Simulation summary

- KBeN (space group Cmce): GGA-PBEsol elastic Debye temperature 585.3 K